[r2SCAN+rVV10] BH3 on the bare (010) surface of orthorhombic NiSi (Pnma, b the shortest lattice parameter), intact molecule, surface coverage 0.89 nm^-2 (remark: the thin slab distorts; the surface is metastable, as it has a lower form): minimum B-Ni distance between adsorbate B and surface Ni = 2.12 Å, minimum B-Si distance between adsorbate B and surface Si = 2.05 Å, minimum H-Ni distance between adsorbate H and surface Ni = 1.75 Å, largest change in B–H bond distance upon adsorption = 0.124 Å
[rev-vdW-DF2] BH2OCH(CH2N(CH3)2)(CH3)(ads) on Ni(111): nearest surface Ni distance from adsorbate B = 2.01 Å, nearest surface Ni distance from adsorbate H = 1.54 Å, nearest surface Ni distance from adsorbate N = 2.19 Å, maximum B-H bond length within the adsorbate = 1.44 Å, intramolecular B–O bond length of the adsorbed species = 1.40 Å, intramolecular O–C bond length of the adsorbed species = 1.44 Å